First-principles data

With r²SCAN, we obtain for Mo4Ti [R-3m, No. 166] an imaginary part of the dielectric constant due to interband transitions at 3 eV of 22 and an imaginary part of the dielectric constant due to interband transitions at 5 eV of 17.
Calculations on Pd9AgAl2 [P4/mmm] with r²SCAN yield an imaginary part of the dielectric constant due to interband transitions at 0.5 eV of 121, an imaginary part of the dielectric constant due to interband transitions at 0.75 eV of 69, an imaginary part of the dielectric constant due to interband transitions at 1 eV of 37, an imaginary part of the dielectric constant due to interband transitions at 1.25 eV of 27, an imaginary part of the dielectric constant due to interband transitions at 1.5 eV of 25 and an imaginary part of the dielectric constant due to interband transitions at 2 eV of 20.